First-principles data

- a-InGaZnO₄ (6.9 OH/nm²), band of the symmetric Zn-O stretch of O bonded to Al and two Zn (mixed with the Zn-O stretch of OH bonded to two Zn; In-O stretch of OH bonded to Al and In; one mode per cell) at the reacting site after the step O-AlCl2* + H2O → O-AlCl(OH)* + HCl (earlier: AlCl3 monomer binds at O-H and loses Cl as HCl), 1.2 nm² cell: PBEsol (remark: not checked against measurements; one small patch, and a learned potential made the glass; the product may have lower forms; less sure, as it couples to atoms that were held) infrared intensity per cell for polarization perpendicular to the surface 37 km/mol
- aminated monoclinic HfO₂(001) with surface densities of 3.8 bridging NH₂/nm² and 3.8 bridging OH/nm², band of the bend of OH bonded to two Hf (the lower in wavenumber of 2 such; 3 modes per cell) at the reacting site before the step N-H* + HfCl4 → N-HfCl3* + HCl, 1.1 nm² cell: PBEsol (remark: not checked against measurements; rough, from few k-points) in-plane infrared intensity Ix + Iy per cell 280 km/mol
- α-cristobalite SiO2(101) with 4.9 single silanols per nm², band of the Si-O stretch of OH bonded to Si (mixed with the bend of CH bonded to two C and Hf; the lower in wavenumber of 2 such; 2 modes per cell) at the reacting site after the step O-H* + HfCp(NMe2)3 → O-Hf(C5H5)(NMe2)2* + HNMe2, 1.6 nm² cell: r2SCAN+rVV10 (remark: not checked against measurements; the product may have lower forms) infrared intensity per cell for polarization perpendicular to the surface 51 km/mol
- clean Si(001)-(2×1) surface, band of the wag of GeH2 bonded to Ge (mixed with the rock of GeH2 bonded to Ge; the lower in wavenumber of 2 such; one mode per cell) at the reacting site after the step Ge2H6(g) → Ge2H5* + H* (at the two atoms of one dimer (bare Si and bare Ge)), 2.4 nm² cell: PBEsol (remark: not checked against measurements; the product may have lower forms) infrared intensity per cell for polarization perpendicular to the surface 12 km/mol